{"formula": "Rb3MnCl5", "sg": "I4/mcm, No. 140", "xc": "r2SCAN+U+rVV10", "volume per atom [A^3/atom]": 30}
{"formula": "Cs3La2YSe6", "sg": "C2/m", "xc": "r2SCAN+rVV10", "E_above_hull [meV atom⁻¹]": 6, "cohesive energy Ec [eV/atom]": 4.69, "crystallographic density Dx [g/cm^3]": 4.97}
{"formula": "C4H10N8NiS2", "sg": "C2/c", "xc": "r2SCAN+rVV10", "electron DOS effective mass [m₀]": 8.9, "effective density of states for electrons at T = 300 K [per cm³]": 6.7e+20, "energy of the next conduction band above the lowest one [eV]": 0.00, "hole effective mass [m₀]": 19, "m*_DOS,h [m₀]": 14, "NV (300 K) [per cm³]": 1.3e+21}
{"formula": "MgFeTeO6", "sg": "P312, No. 149", "xc": "r2SCAN+U", "E_above_hull [meV atom⁻¹]": 101, "crystallographic density Dx [g/cm^3]": 5.08, "heat of formation with spin-orbit effects included [eV/atom]": -1.630}
{"formula": "Ni(IO3)2", "sg": "P2_1, No. 4", "xc": "DFT-r2SCAN", "Ni-site μ_spin magnitude (incl. SOC) [Bohr magnetons]": 1.65}
{"formula": "SrBe2MnF8", "sg": "C2/m, No. 12", "xc": "r2SCAN+U", "3d orbital population per Mn atom (occupied states)": 5.1, "occupied Mn 3d band center relative to the valence band maximum [eV]": -1.65, "2p orbital population per F atom (occupied states)": 5.7, "occupied F 2p band center relative to the valence band maximum [eV]": -4.38}
{"formula": "CaLa3Bi2", "sg": "P-4m2, No. 115", "xc": "r2SCAN+rVV10", "Fermi-level DOS including spin-orbit effects [per eV per atom]": 0.54}
{"formula": "TlBiMnF6", "sg": "P-31c", "xc": "r2SCAN+U", "6s orbital population per Tl atom (occupied states)": 1.9, "occupied Tl 6s band center relative to the valence band maximum [eV]": -2.85, "6p orbital population per Tl atom (occupied states)": 0.3, "occupied Tl 6p band center relative to the valence band maximum [eV]": -4.07, "6s orbital population per Bi atom (occupied states)": 1.9, "occupied Bi 6s band center relative to the valence band maximum [eV]": -8.54}
{"formula": "CH3EuO7S", "sg": "P4_3, No. 78", "xc": "r2SCAN+rVV10 shifted to the HSE06 gap", "direct absorption onset at α = 1 μm⁻¹ [eV]": 2.84, "computed onset–gap separation (E_onset − E_gap) [eV]": 0.01, "direct absorption onset at α = 10 μm⁻¹ [eV]": 2.85, "589 nm absorption coefficient due to k-conserving transitions [per μm]": 0.00, "ideal solar cell efficiency for a 0.5 μm thick absorber with direct absorption only [%]": 6.5}
{"formula": "La3CoIn", "sg": "P6_3/mmc, No. 194", "xc": "DFT-r2SCAN", "lightness in the CIE L*a*b* color space": 78, "a* value": 3, "yellowness (b*)": -2, "C* (CIELAB color)": 4}
{"formula": "NaPdIO6", "sg": "P-31c", "xc": "DFT-r2SCAN", "electron effective mass [m₀]": 5.00}
{"formula": "Rh2TaIn", "sg": "Pmmm, No. 47", "xc": "DFT-r2SCAN", "minimum Rh–Ta interatomic distance [Å]": 2.74, "minimum Rh–In interatomic distance [Å]": 2.83}
{"formula": "C35H33NO4S", "sg": "P1", "xc": "r2SCAN+rVV10", "volume per atom [A^3/atom]": 9}
{"formula": "Cu2ZnOsO6", "sg": "C2/c, No. 15", "case": "Mössbauer hyperfine parameters of 189Os", "xc": "DFT-r2SCAN", "Os Mössbauer isomer shift with respect to the ¹⁸⁹Ir source [mm/s]": -1.58}
{"formula": "PbNpBr6", "sg": "C2/m, No. 12", "xc": "DFT-HSE06", "computed minimum direct band gap [eV]": 2.49}
{"formula": "V2IrPt8", "sg": "C2/m", "xc": "DFT-r2SCAN", "Fermi-level DOS including spin-orbit effects [per eV per atom]": 0.91, "cohesive energy Ec including the spin-orbit interaction [eV/atom]": 5.49}